cubic diamond (C), (S_C–v_C) defect complex, charge -1, spin 1/2, about D3d symmetry, nucleus: C with 4 C at 1.54 to 1.56 Å, 3.13 Å from the atom with the most spin, mean of 6 alike / DFT-HSE06 / principal ¹³C hyperfine value (smallest in size): 6.51 MHz / principal ¹³C hyperfine value (middle in size): 6.73 MHz / principal ¹³C hyperfine value (largest in size): 12.8 MHz / core-polarization part of the isotropic ¹³C hyperfine coupling: -1.45 MHz